{"compound": "MgCu8Zn2", "space_group": "Immm", "method": "r²SCAN", "reflectivity (450 nm) [%]": 60, "reflectivity (550 nm) [%]": 82, "reflectivity (633 nm) [%]": 89, "reflectivity (650 nm) [%]": 90}
{"compound": "SrLaAgS3", "space_group": "C2/m", "method": "r²SCAN+rVV10", "number of electrons in occupied 4d states per Ag atom": 9.9, "VBM-referenced center of mass of the occupied Ag 4d partial DOS [eV]": -3.37, "number of electrons in occupied 5d states per La atom": 1.8, "number of electrons in occupied 4f states per La atom": 0.2, "VBM-referenced center of mass of the occupied La 4f partial DOS [eV]": -1.76, "number of electrons in occupied 3p states per S atom": 5.0}
{"compound": "NaHfO(PO4)", "space_group": "C2/c", "method": "r²SCAN", "electron effective mass at 7° from the c axis [mₑ]": 0.89, "electron effective mass along the b axis [mₑ]": 1.4, "conduction-band effective mass 7° off the bc-plane normal [mₑ]": 2.0}
{"compound": "Y2Ir3PtGe4", "space_group": "P-4m2", "method": "r²SCAN", "imaginary dielectric function ε2 (interband only) at 0.5 eV": 44, "imaginary dielectric function ε2 (interband only) at 0.75 eV": 46, "imaginary dielectric function ε2 (interband only) at 1 eV": 41, "imaginary dielectric function ε2 (interband only) at 1.25 eV": 33, "imaginary dielectric function ε2 (interband only) at 1.5 eV": 23, "imaginary dielectric function ε2 (interband only) at 2 eV": 13}
{"compound": "SrCa2SnS4", "space_group": "P2/m", "method": "r²SCAN+rVV10", "Vzz(Sr) [×10²¹ V/m²]": -1.26, "EFG asymmetry (Sr)": 0.17, "size of the Sr NMR quadrupolar coupling CQ [MHz]": 9.27, "highest NQR transition frequency for Sr [MHz]": 1.54, "Vzz(Sn) [×10²¹ V/m²]": -0.31, "EFG asymmetry (Sn)": 0.89}
{"compound": "Zn3In2S6", "space_group": "P3m1", "method": "r²SCAN+rVV10", "number of electrons in occupied 3d states per Zn atom": 10, "VBM-referenced center of mass of the occupied Zn 3d partial DOS [eV]": -6.87, "number of electrons in occupied 5s states per In atom": 0.9, "VBM-referenced center of mass of the occupied In 5s partial DOS [eV]": -7.78, "number of electrons in occupied 5p states per In atom": 1.5, "number of electrons in occupied 3p states per S atom": 4.9}
{"compound": "C16H28N10NiO10", "space_group": "P-1", "method": "r²SCAN+rVV10", "Vzz(Ni) [×10²¹ V/m²]": -4.44, "EFG asymmetry (Ni)": 0.29, "size of the Ni NMR quadrupolar coupling CQ [MHz]": 17.4, "highest NQR transition frequency for Ni [MHz]": 8.81}
{"compound": "Li4AlRhO6", "space_group": "C2", "method": "r²SCAN", "mean Li Bader volume [Å3]": 2.9, "mean Al Bader volume [Å3]": 3.1, "mean Rh Bader volume [Å3]": 10.0, "mean O Bader volume [Å3]": 12.9}